First-principles data

FrTl2F7 (francium thallium fluoride) (space group Cmmm, no. 65), point defect Va(Tl) (q = 0), 30-site supercell by DFT (PBEsol) (remark: doubtful) => calculated widest gap in the density of states around EF 1.429 eV
Y2HfO5 (yttrium hafnium oxide) (space group Cmcm, no. 63), (001) surface, 5.4 Å slab by DFT (PBEsol) => E_vac − E_CBM 1.45 eV
ilmenite-type ZnTiO3 (space group R-3), (10-11) surface, 8.4 Å film by DFT (PBEsol) => surface energy 1.15 J/m2
Ga2AlAs3 (space group P31m), (10-10) surface, 6.0 Å film by DFT-LDA (remark: doubtful: it includes the strain energy of another functional's geometry) => surface energy 0.82 J/m2
intermetallic Fe5Co3Pd2 (space group C2/m, no. 12) by DFT (PBEsol) => total magnetic moment per atom 1.91 μ_B/atom
Hf2CrN3 (hafnium chromium nitride) (space group I4/mmm, no. 139) by DFT (PBEsol) (remark: without LO-TO splitting) => ω_max(Γ) 733 cm^-1
Sn7HfB4N4 (space group Cm, no. 8) by r2SCAN meta-GGA => density of states within about 0.4 eV of the Fermi energy 0.249 states/eV per atom
CuBa2GeSi2 (space group Fmmm, no. 69) by r2SCAN meta-GGA => cell parameter a 8.425 Å, lattice parameter b 10.05 Å, unit-cell edge length c 14.59 Å
zircon-type VLuO4, point defect Ag(Lu), 1 in every 6 substituted by r2SCAN meta-GGA => cell parameter a 6.999 Å, unit-cell edge length c 6.259 Å, average bond length at the dopant site (8 nearest neighbors) 2.407 Å, ΔV_atom/V_atom 0.208 %
Sr2NH (space group P-3m1) by DFT (PBEsol) => VRH shear modulus G 25.47 GPa, modulus of elasticity (Hill average) 63.30 GPa, single-crystal elastic constant C11 98.48 GPa, single-crystal elastic constant C12 37.40 GPa, single-crystal elastic constant C13 4.65 GPa, single-crystal elastic constant C33 85.49 GPa
VWS3Te (space group P3m1, no. 156), point defect P(S) (site 5 of 6), 1 in every 18 substituted by MACE-MPA-0 (machine-learned potential) (remark: doubtful: it includes the strain energy of another functional's geometry) => energy of substitution 1.11 eV
RbMoPO5Cl (space group P4/nmm), (100) surface, 12.9 Å film by DFT (PBEsol) => surface energy 0.36 J/m2
Sc3FeC4 (scandium iron carbide) (space group Immm, no. 71), (010) surface, 6.5 Å slab by PET-OMat-S (machine-learned potential) => surface energy 2.17 J/m2
TiWNiCu (space group P4mm) by DFT (PBEsol) => K0 205 GPa
intermetallic FePt3Ni4 (space group Immm, no. 71), (010) surface, 3.7 Å slab by DFT-LDA => total magnetic moment per atom 0.91 μ_B/atom
intermetallic CoPt3 (space group I4/mmm, no. 139), (100) surface, 5.7 Å slab by HSE06 hybrid DFT => density of states within about 0.2 eV of the Fermi energy 0.434 states/eV per atom, max. atomic spin moment ms 2.663 μB
intermetallic Ru2BiPb3 (space group C2/m, no. 12) by r2SCAN meta-GGA (remark: doubtful: the cell and its end members may not have kept one structure) => formation energy referenced to the Pnnm phases of RuBi2 and RuPb2 56.71 meV/atom
Ca2MgPt7P3 (calcium magnesium platinum phosphide) (space group I-4m2, no. 119), point defect Va(Pt) (q = 0) (site 2 of 4), 26-atom host supercell, chemical potentials taken from the elemental phases by PET-OMAD-S (machine-learned potential) => ΔEf 1.80 eV
BiSbTe3 (space group R3m), sheet, 1 layer by rev-vdW-DF2 => ionization potential 5.30 eV
PbTe2 (lead telluride) (space group I4/mcm, no. 140) by r2SCAN meta-GGA => heat of formation -0.28 eV atom⁻¹
PdCo2Ta4Se12 (space group C2/m) by r2SCAN+D3(BJ) => calculated energy gap 0.00 eV
Ga3P2As (space group P3m1), Al substituting for Ga (site 2 of 6), 1 in 24 by PBEsol+D3(BJ) (remark: doubtful: it includes the strain energy of another functional's geometry) => energy of substitution -0.26 eV
Rb2CoI4 (space group P21/m), neutral I interstitial, 28-atom cell by HSE06 hybrid DFT (remark: doubtful) => calculated widest gap in the density of states around EF 1.773 eV
delta-Ni2Al3 by HSE06 hybrid DFT => density of states within about 0.4 eV of the Fermi energy 0.216 states/eV per atom